Calculated properties

Task: estimate the PBE result for CdZnSiTe4 (Ama2).
Answer: conduction-band effective mass 0.68 m_0

Q: What does PBE give for Ta₂NbPS₁₀ (#25) (remark: doubtful: it includes the strain energy of another functional's geometry)?
A: The formation energy from the elements is -0.39 eV/atom.

Q: What does PBEsol give for Cd₂SSe (#166)?
A: The theoretical density is 6.679 g/cm^3, the mean nearest-neighbour (NN) spacing is 2.736 Å, the lattice parameter along the a axis is 3.891 Å, the c-axis length is 19.10 Å and the ⟨d⟩ from the Cd site to its 6 NNs is 2.754 Å.

Q: What does PBE give for cubic BaTiO₃ (ε_biax = +3% in the (001) plane)?
A: The conduction-band effective mass is 0.65 m_0.
As measured, unstrained BaTiO3 (P4mm) has an electron mass of 6.5 m_e.

Task: estimate the r2SCAN result for NaBi₂ (#227) (remark: doubtful).
Answer: formation energy from the elements -0.14 eV/atom

Q: What does r2SCAN give for Ti₄NbN₅ (#87) (ε_biax = -1.5% in the (001) plane) (remark: doubtful: the k-mesh, or the interpolation on it, may be too coarse)?
A: The electronic density of states near the Fermi level (within about 0.2 eV) is 0.356 states/eV per atom.

Q: What does PBE+U give for CuO₂ (#227)?
A: The net spin moment is 0.34 μB per atom.

Q: What does MACE-MPA-0 (machine-learned potential) give for AlBN2 (P3m1) (-2.4% biaxial strain in the (0001) plane)?
A: The strain energy per atom is 16.34 meV per atom and the mean in-plane normal stress in the tension-positive convention is -13.66 GPa.

Q: What does PBE give for a 2D sheet of Sc₂Sb₂SeS₂Te₃?
A: The E_vac − E_CBM is 4.64 eV.

Q: What does r2SCAN give for WVO₄ (#65) (remark: doubtful: it includes the strain energy of another functional's geometry)?
A: The formation energy from the elements is -2.40 eV/atom.

Q: What does GW (G0W0 from PBE) give for CsMgBiH₆ (#156)?
A: The calculated electronic band gap is 4.65 eV.

Q: What does SevenNet-l3i5+D3(BJ) (machine-learned potential) give for ScGa2AlN4 (P-42m) (remark: without LO-TO splitting)?
A: The highest-frequency Γ mode without LO–TO splitting is 703 cm-1.

Task: estimate the r2SCAN result for Pt5Se4 (P21/c) (-4.5% biaxial strain in the (001) plane, other dimensions held).
Answer: calculated electronic band gap 0.00 eV

Q: What does MACE-MPA-0 (machine-learned potential) give for Fe₃MnPt₃Ni₅ (#47)?
A: The volume is 12.8 Å³ per atom.

Task: estimate the r2SCAN result for BiO₂ (#136).
Answer: formation energy from the elements -1.04 eV/atom

Q: What does PW91 give for CuAu-I-type Ga₂AsSb (+1% [001] uniaxial strain)?
A: The volume is 27.4 Å³ per atom.

Task: estimate the r2SCAN result for Sr2Mn2CuO5 (C2/m).
Answer: largest local magnetic moment (spin contribution) 4.320 μ_B

Task: estimate the MACE-MPA-0 (machine-learned potential) result for FeCo₂Pt₂ (#139) (remark: without LO-TO splitting).
Answer: highest-frequency Γ mode without LO–TO splitting 213 cm-1

Task: estimate the PBE0 result for SnO₂ (#154).
Answer: calculated electronic band gap 4.14 eV
As measured, SnO2 (P42/mnm) has a band gap of 3.6 eV (bulk).

Task: estimate the PBEsol result for Ru₂PbSi (#4) (at the lattice parameters of Ru₂GeSi).
Answer: mean nearest-neighbour (NN) spacing 2.407 Å and ⟨d⟩ from the Pb site to its 13 NNs 2.757 Å

Task: estimate the PET-OMAD-S (machine-learned potential) result for Rb5Cl4I (P4/mmm).
Answer: min. optical phonon freq. at Γ (imag. as negative) -37.02 cm-1

Task: estimate the PBE result for Pd₂Ni₂GeSi₃ (#6) (ε_biax = -1.5% in the (001) plane).
Answer: electronic density of states near the Fermi level (within about 0.2 eV) 0.350 states/eV per atom, strain energy per atom 4.495 meV per atom and mean in-plane normal stress in the tension-positive convention -3.319 GPa

Q: What does PET-MAD-S 1.6 (machine-learned potential) give for Mg₂ZnS₂Se (#8) (remark: without LO-TO splitting)?
A: The highest-frequency Γ mode without LO–TO splitting is 352 cm-1.

Task: estimate the Stillinger-Weber (force field) result for Cd₃ZnSe₄ (#156) (ε_biax = -1.5% in the (0001) plane).
Answer: strain energy per atom 4.652 meV per atom and mean in-plane normal stress in the tension-positive convention -1.919 GPa